Simulation summary

1. TiCo6Al5 (Cmmm), neutral Al vacancy (site 3 of 3), 36-atom cell, from the pure elements: HSE06 (remark: doubtful: it includes the strain energy of another functional's geometry) formation energy 2.58 eV
2. cubic IrPt7 (Fm-3m), neutral H interstitial, 32-atom cell, Ir-rich: SevenNet-l3i5 (machine-learned potential) formation energy 1.00 eV
3. LaY3O6 (R3), neutral La vacancy, 70-atom cell, from the pure elements: PBEsol formation energy 12.40 eV
4. hexagonal MgTi4InC2 (P-6m2), neutral Ti on the In site, 32-atom cell, from the pure elements: PET-OMAD-S (machine-learned potential) formation energy 1.00 eV
5. triclinic CsAg3F6 (P1), neutral vacant F site (site 5 of 6), 30-atom cell, from the pure elements: r²SCAN formation energy 2.15 eV
6. rhombohedral NaSr2InBr6 (R3), neutral vacant Br site (site 1 of 2), 30-atom cell, from the pure elements: r²SCAN formation energy 4.09 eV
7. tetragonal Hf2Ti2CN3 (P4/mmm), neutral vacant N site (next to 4 Hf and 2 Ti), 32-atom cell, from the pure elements: PBEsol formation energy 3.71 eV
8. triclinic Hf2Nb2C3 (P-1), neutral interstitial Hf, 35-atom cell, from the pure elements: HSE06 (remark: doubtful: it includes the strain energy of another functional's geometry) formation energy 7.13 eV
9. Ga6Se5S, neutral vacant Se site (site 4 of 5) in a sheet, 36-atom cell, from the pure elements: r²SCAN formation energy 3.05 eV
10. rhombohedral In6GaPAs6 (R3m), neutral Ga on the As site (site 1 of 6), 42-atom cell, from the pure elements: LDA (remark: doubtful: it includes the strain energy of another functional's geometry) formation energy 1.72 eV
11. monoclinic ordered In0.375Al0.625N (Cm), neutral vacant N site (site 5 of 8), 48-atom cell, from the pure elements: PBEsol formation energy 2.09 eV
12. orthorhombic Ta5NbMo6 (Immm), neutral Nb on the Ta site (site 2 of 3), 24-atom cell, from the pure elements: HSE06 (remark: doubtful: it includes the strain energy of another functional's geometry) formation energy 0.13 eV